Within detailed balance with unit sticking on RPBE//rev-vdW-DF2, Al(N(CH3)2)F2 adsorbed on Al/Ru-terminated RuAl(110) (remark: the same calculation in rev-vdW-DF2 missed its lab check on binding energies) is found to have a log₁₀ of the desorption rate coefficient in s⁻¹ at 200 °C of 7.3, a log₁₀ of the desorption rate coefficient in s⁻¹ at 300 °C of 9.1 and a log₁₀ of the desorption rate coefficient in s⁻¹ at 400 °C of 10.4.
Within LAK on r2SCAN geometries, cubic SiC (3C, F-43m) with 3.12% of the silicon atoms replaced by oxygen (1.5×10²¹ cm⁻³) (periodically repeated neutral impurities of C2v symmetry, r2SCAN lattice of the pure host, spin-orbit coupling not included) (remark: not checked against measurements) is found to have a shift of the lowest minority-spin VBM-derived level upon doping of -0.082 eV, a spectral weight of the lowest sublevel of the split VB edge for minority spin of 31 %, a doping-induced shift of the second-lowest level of the split valence band edge (minority spin) of 0.036 eV, a minority-spin spectral weight of the second-lowest level of the split valence band edge of 30 %, a minority-spin ΔE of the third-lowest split VBM level relative to the undoped VBM of 0.167 eV and a spectral weight of the 3rd-lowest sublevel of the split valence band maximum, minority-spin channel of 26 %.
Rh(acac)(CO)2 adsorbed on Rh(211) precovered with 5.6 CH3 per nm² (1.78 nm² cell, acac: acetylacetonate) was studied in r2SCAN+rVV10//rev-vdW-DF2 (remark: the same calculation in rev-vdW-DF2 missed its lab check on clean surfaces; the slab's lower magnetic state isn't used), where its adsorption energy E_ads (negative = bound) equals -2.97 eV.
Within r2SCAN, O on C's site with added H near the interface of nitrided SiO2 on the polar faces of 4H-SiC (Si-face 4H-SiC(0001)/nitrided SiO2 interface 1, 3.3 Å on the 4H-SiC side) (remark: one site in one model; shallow levels aren't counted) is found to have an equilibrium defect charge at EF − EV = 0, referenced to the 4H-SiC valence band of 1 e and a stable charge state at the CBM of 4H-SiC of 0.00 e.
Within r2SCAN, an In atom (bonded to 6 O; 3.89 Å from the defect) at an O vacancy (charge 0; the missing O was bonded to 2 In and 1 Ga; nearest metals In at 1.6 Å, Ga at 1.8 Å, In at 2.7 Å, Ga at 3.0 Å and Ga at 3.3 Å) in amorphous In-Ga oxide (In:Ga = 1:2) (remark: not checked against measurements; a learned potential made the glass; with the core hole its sign may differ) is found to have an In 1s binding energy shift in the initial-state approximation, relative to the In mean in the pristine film of -0.34 eV and an In 1s binding energy shift without final-state effects, relative to the same atom in the absence of the defect of 0.02 eV.
The band of the symmetric Si-H stretch of SiH3 bonded to Si (one mode per cell) at the reacting site after the step SiH3Cl(g) → SiH3* + Cl* (at the two atoms of one dimer (bare Si and bare Si)) on otherwise H-terminated Si(001)-2×1 (2.4 nm² supercell) was studied in PBEsol (remark: the product may have lower forms), where its d_avg of the bonds involved in the stretching mode equals 1.500 Å.
An O atom (bonded to 3 In and 1 Zn at 1.99 to 2.32 Å) in amorphous In-Zn oxide (In:Zn = 1:2) (defect-free, quenched sample 5) was studied in HSE06 on r2SCAN geometries (remark: such values missed their lab check; a learned potential made the glass; the sign means little, as η is near 1), where its ¹⁷O quadrupolar coupling constant C_Q equals -3.96 MHz.
a single Ru adatom at an A step (with a square microfacet), with Ni in every third site of its edge, of Ru(0001) was studied in RPBE (remark: the same calculation in r2SCAN+rVV10 missed its lab check on barriers; functionals disagree on its spin; the added element's arrangement is assumed), where its diffusion barrier for hops on the terrace above the step equals 0.730 eV, its diffusion barrier for hopping along the lower step edge equals 1.345 eV, its step-edge crossing barrier for a downward hop, referenced to the adatom at the upper edge equals 0.841 eV, its excess energy of the hop-down transition state over the terrace-hop transition state equals 0.398 eV, its step-descent barrier by exchange, from the upper step edge equals 0.557 eV and its EES (exchange), descent saddle relative to terrace saddle equals 0.113 eV.
Within r2SCAN with HSE06 band edges, a chromium atom occupying a boron lattice site (Cr(B)) in Al7BN8 (space group Cm, no. 8) (ordered alloy, elemental reference states for all atomic chemical potentials) (remark: not checked against measurements) is found to have an E_form (EF at midgap) of 0.17 eV and a favored charge state for the Fermi level at the gap center of 0.00 e.
Within r2SCAN, one oxygen atom introduced into the amorphous Hf41Si11N48 structure (single cell, lowest-energy site, Hf neighbors at 2.05, 2.05 and 2.18 Å) (remark: a most stable site has a host atom moved to another place, and a lower one may have been missed; a learned potential made the glass) is found to have a Bader effective charge of O of -1.35 e, an O partial volume (approx.) of -2.6 Å^3 and a Δr_max over all host atoms (found for N) of 3.12 Å.
Within HSE06+D3(BJ), interstitial O near the interface of amorphous HfO2 on monolayer WS2 (0.1 Å into the monolayer WS2 from interface 1, bonded to 1 S at charge 0, bonded to 1 H + 1 Hf at charge -2) (remark: one site in one model; a metastable level; the defect moves or rebonds away from this site; this method missed its lab check) is found to have an E(-1/-2) − Ev, 1L-WS2 of 0.18 eV, an ε(-1/-2) below the CBM of monolayer WS2 of 1.89 eV, a -1/-2 trap level above the valence band edge of amorphous HfO2 of 1.43 eV and a trap depth below the conduction band of amorphous HfO2, -1/-2 transition of 4.12 eV.
A surface Si atom (bonded to Si and 2 Ge, and to N of the adsorbate; 0.5 Å below the adsorbate-free surface's top heavy atom) beside intact adsorbed trisilylamine on bare Si0.5Ge0.5(100), with buckled dimers (p(2×2)) (coverage 0.82 per nm²) was studied in PBEsol ΔSCF on r2SCAN+rVV10 geometries (remark: its lab check passed, but had no case like this; one random arrangement of the alloy; at best metastable, as a reacted form is lower), where its EB(Si 2p3/2) (adsorbate-free surface E_vac = 0, calibrated to one experimental line) equals 104.99 eV and its Si 2p3/2 chemical shift referenced to the substrate's own Si 2p3/2 line equals 0.70 eV.
A Ga atom (neighbours O at 1.85, 1.94, 1.98 and 2.09 Å; H at 1.69 Å; nearest metal Zn at 2.82 Å; 1.69 Å from the defect) at an O vacancy holding one H (charge 0; as H on metal; the missing O was bonded to 2 In and 1 Zn; nearest metals Zn at 1.9 Å, In at 1.9 Å, In at 2.9 Å, In at 2.9 Å and Ga at 3.2 Å) in amorphous In-Ga-Zn-O (In:Ga:Zn = 4:2:3) was studied in LAK on r2SCAN geometries (remark: a learned potential made the glass; this form is never the stable one in HSE06), where its s-orbital spin population in the atom's PAW sphere equals 0.013 electrons, its p-orbital spin population in the atom's PAW sphere equals 0.020 electrons and its l = 2 spin population in the atom's PAW augmentation sphere equals 0.006 electrons.
gaseous WOCl4(py) (name: tetrachlorooxo(pyridine)tungsten) was studied in G0W0@ωB97X-D3(BJ)//ωB97X-D3(BJ) (remark: not checked against measurements), where its BE of occupied level 1 (levels counted from the highest, degeneracies grouped) equals 10.4 eV, its BE of occupied level 2 (levels counted from the highest, degeneracies grouped) equals 10.6 eV, its BE of occupied level 3 (levels counted from the highest, degeneracies grouped) equals 11.0 eV, its BE of occupied level 4 (levels counted from the highest, degeneracies grouped) equals 11.2 eV, its BE of occupied level 5 (levels counted from the highest, degeneracies grouped) equals 11.3 eV and its BE of occupied level 6 (levels counted from the highest, degeneracies grouped) equals 11.3 eV.
Within CCSD(T)//ωB97X-D3(BJ), the gas-phase dissociative ionization e⁻ + SbMe2Ph → SbMePh + CH3⁺ + 2 e⁻ (remark: not checked against measurements) is found to have a thermochemical threshold at 0 K of 12.26 eV.
Within harmonic transition-state theory on optB88-vdW//rev-vdW-DF2, the reaction TiF4* → TiF3* + F* on Al-terminated Al3Ti(110) precovered with 15.0 F per nm² (1.4 nm² cell) (remark: the same calculation in rev-vdW-DF2 missed its lab check on clean surfaces' barriers; the surface itself rearranges; an adsorbed state may be short-lived; the layer has a lower arrangement that the search missed; the layer rearranges into a higher form than its reference, and a lower one may exist; may include a further rebuilding of the surface; a lower path, on which other bonds change too, may exist; only an estimate, as no saddle converged; may be too fast, as any rise to the separated fragments isn't counted) is found to have a log10 of the rate constant of the forward reaction in s⁻¹ at 200 °C of -13.1, a log10 of the rate constant of the forward reaction in s⁻¹ at 300 °C of -8.8 and a log10 of the rate constant of the forward reaction in s⁻¹ at 400 °C of -5.7.